DFT results

We ran rev-vdW-DF2//r2SCAN+rVV10 on the reaction [C2H3O2]* + Hf(NMe2)4 → NMe2* + [C2H3O2]Hf(NMe2)3* (Hf(NMe2)4 = tetrakis(dimethylamido)hafnium) at a full inhibitor layer of acetic acid (bound by AcOH → C2H3O2* + ½ H2; 6.7 per nm²), less one molecule per cell, on Cu(111) (clean surface) (1.48 nm² supercell) (remark: not checked against measurements; the top may be a constrained point on the way into the layer) and found that its ΔE‡ relative to the separated reactants is -0.14 eV.

We ran a mean-field microkinetic model on RPBE//rev-vdW-DF2 (worse than guessing on published processes) on thermal ALD of Al3Sc on Al/Sc-terminated Al3Sc(111) from Sc(Me-amd)3, then AlH(CH3)2 (doses: 10 Pa for 2 s then 100 Pa for 10 s, with 5 s purges, Me-amd: N,N'-dimethylacetamidinate) (remark: this model missed its lab check; the precursor already loosens a ligand as it lands; the model has no sink for the precursor's carbon, so any that stays limits growth; no growth of Al3Sc; that may be false, as this functional puts deposition too far uphill) and found that its net number of Al atoms deposited per unit area per cycle at 100 °C is 0.00 atoms/nm² and its net number of Sc atoms deposited per unit area per cycle at 100 °C is 0.00 atoms/nm².

When the surface reaction CCC_ads → C2_ads + C_ads at the Si-terminated (110) surface of Mo3Si is calculated with RPBE//rev-vdW-DF2 (remark: not checked against measurements), the ΔrE for separately adsorbed species is 0.32 eV.

When an In atom (neighbours O at 2.12, 2.12, 2.20 and 2.20 Å; H at 1.84 Å; nearest metal Ga at 3.19 Å; 1.84 Å from the defect) at an O vacancy holding two H (charge +2; as one H on metal and a hydroxyl; the missing O was bonded to 2 In, 1 Ga and 1 Zn; nearest metals In at 2.0 Å, In at 2.2 Å, Ga at 2.2 Å, Zn at 2.9 Å and Ga at 3.4 Å) in amorphous InGaZnO_x (In/Ga/Zn molar ratio 3/1/2) is calculated with LAK ΔSCF on r2SCAN geometries (remark: not checked against measurements; a learned potential made the glass; without the cell's charged background, about 0.2 eV higher per unit of positive charge), the XPS chemical shift ΔEb of the In 3d level relative to its mean in the defect-free film is 0.53 eV.

We ran rev-vdW-DF2//r2SCAN+rVV10 on Si(100)-(2×1) with one NH2 and one H on each dimer (NH2 all on the same side of the row) and adsorbed ClF3 (not dissociated, surface concentration 0.85E14 cm-2) (remark: not checked against measurements; at best metastable, as a reacted form is lower in r2SCAN+rVV10) and found that its electronic adsorption energy ΔE_ads, exothermic negative is -1.34 eV.

When the gas-phase oxidative addition CoCp(CO) + CH4 → CoH(CH3)Cp(CO) is calculated with ωB97X-D3(BJ), the Co Hirshfeld charge (first reactant) is 0.15 e, the C–H bond length (reacting bond, second reactant) is 1.10 Å, the MBO(C–H) for the reacting bond in the second reactant is 1.00 and the Hirshfeld atomic charge q(C) in the second reactant is -0.17 e.

We ran binary-encounter-Bethe (BEB) theory on Hartree-Fock orbitals with an ωB97M-V threshold on gaseous YCl2Br (name: bromodichloroyttrium) (remark: not checked against measurements; Hartree-Fock's electronic state may differ from DFT's) and found that its maximum total electron ionization cross section σ_max is 13.9 Å² and its energy of the electron-impact ionisation cross-section maximum is 67 eV.

We ran r²SCAN on an O atom (bonded to 3 In; 3.36 Å from the defect) at an O vacancy (charge 0; the missing O was bonded to 3 In; nearest metals In at 1.8 Å, In at 1.8 Å, In at 2.5 Å, In at 3.4 Å and In at 3.7 Å) in amorphous In2O3 (remark: such values missed their lab check; a learned potential made the glass) and found that its C_Q (e²qQ/h) of ¹⁷O is 4.59 MHz and its quadrupole asymmetry parameter η is 0.67.

We ran ωB97M-V//ωB97X-D3(BJ) on the gas-phase dissociation Al(SiMe3)Cl → AlCl + SiMe3 (remark: not checked against measurements) and found that its energy required to break the bond at T = 0 K is 0.95 eV.

We ran RPBE on substitutional Cl on the Ir site at the Σ3 (112)[1-10] symmetric tilt grain boundary of CsCl-type IrAl (area per solute atom of 0.88 nm²) (remark: not checked against measurements) and found that its effect of solute on work of separation, per solute atom, Rice-Wang (positive = cohesion-enhancing, negative = embrittling), without solute rearrangement to other surface sites is -4.74 eV.

When an O atom (bonded to 1 Ga and 3 Zn; 2.85 Å from the defect) at interstitial H (charge -1; as a hydroxyl; nearest metals Zn at 2.2 Å, Ga at 2.3 Å, Zn at 2.5 Å, Zn at 2.6 Å and Zn at 2.7 Å) in amorphous gallium-zinc oxide (1:5 Ga:Zn) is calculated with r²SCAN (remark: such values missed their lab check; a learned potential made the glass; metals trap two of the electrons, and in HSE06 such forms are almost never as stable as charge +1; includes a lasting rearrangement of the glass; the sign means little, as η is near 1), the C_Q (e²qQ/h) of ¹⁷O is 2.83 MHz and the quadrupole asymmetry parameter η is 0.93.

When the initial uptake of MoO2Cl2 after the inhibitor pyridine (100 Pa; a full layer wherever it stays) on clean Mo(110) compared with amorphous HfO2 with an OH density of 6.7 nm⁻² (partial pressure of the precursor: 10 Pa) is calculated with transition-state theory on rev-vdW-DF2//r2SCAN+rVV10 (no better than guessing on published processes) (remark: this method missed its lab check on sticking probabilities; first steps on ideal surfaces, not a film's selectivity; one patch of a glass that a learned potential made; this approach missed its lab check on selectivity; uptake on Mo(110) is rough), the log10 of the uptake selectivity for Mo(110) over HfO2 (ratio of rates) at 250 °C is -2.4, the log10 of the uptake selectivity for Mo(110) over HfO2 (ratio of rates) at 400 °C is -2.9 and the log10 of the uptake selectivity for Mo(110) over HfO2 (ratio of rates) at 550 °C is -2.8.

We ran r2SCAN-D4//ωB97X-D3(BJ) on the gas-phase dissociative ionization e⁻ + YH(OMe)2 → YH(OMe) + OCH3⁺ (rearranged) + 2 e⁻ (remark: not checked against measurements) and found that its thermochemical onset at 0 K is 12.13 eV.

When Mo in place of one Rh atom 0.8 Å below the Si-terminated MnP-type RhSi(011) surface (axes b < a < c) is calculated with BEEF-vdW on rescaled rev-vdW-DF2 geometries (remark: the same calculation in rev-vdW-DF2 missed its lab check on pure metals), the E_sub (Mo replacing Rh, solid Mo and Rh as references) is 2.27 eV and the impurity segregation energy, E(this site) − E(same site type 3.3 Å deep) is 0.42 eV.

We ran RPBE on substitutional Hf in α-Ti (remark: the same calculation in PBEsol missed its lab check) and found that its relaxation volume ΔV_rel is 5.5 Å³, its slope of the defect formation energy versus biaxial strain in the (001) plane (tensile positive) is -48 meV/% and its strain derivative of the defect formation energy under uniaxial tension along [100] is -15 meV/%.

We ran rev-vdW-DF2 on SiHCl on Si-terminated C54-TiSi2(111) (remark: some starts fell apart, so it may be short-lived) and found that its d_min(Si_ads-Si_surf) is 2.52 Å, its minimum bond length from adsorbed-species silicon to surface titanium is 2.54 Å, its Si–H bond length in the adsorbate is 1.50 Å and its Si–Cl bond length in the adsorbate is 2.10 Å.